compound, symmetry, theory, remark, bulk-to-shear modulus ratio, longitudinal sound velocity [km/s], shear sound velocity [km/s], mean sound velocity vm [km/s], Debye temperature [K], κ_min [W/(m·K)]
Li2Fe3(P2O7)2, #14, r2SCAN+U, -, 1.96, 6.30, 3.47, 3.87, 515, 1.5
C6H16Cu2N2O12, P-1, r2SCAN+rVV10, -, 2.30, 4.20, 2.20, 2.46, 357, 1.1
Zr3NbRu4, #47, r2SCAN, "metallic, and in good metals electrons carry most of the heat", 2.57, 5.73, 2.90, 3.25, 377, 0.98
Y3Mg3Pd2Au, #189, r2SCAN, "metallic, and in good metals electrons carry most of the heat", 4.17, 3.99, 1.70, 1.92, 204, 0.52
BaYAgS3, #11, r2SCAN+rVV10, -, 1.83, 4.41, 2.48, 2.76, 282, 0.61
SrY3Zn4, #123, r2SCAN, "metallic, and in good metals electrons carry most of the heat", 1.74, 4.23, 2.41, 2.68, 277, 0.61
Mg2NiPd, P4/mmm, r2SCAN, "metallic, and in good metals electrons carry most of the heat", 2.44, 5.06, 2.60, 2.92, 354, 0.95
Y3Ni7Cu2, #166, r2SCAN, "metallic, and in good metals electrons carry most of the heat", 2.65, 5.19, 2.60, 2.92, 358, 0.98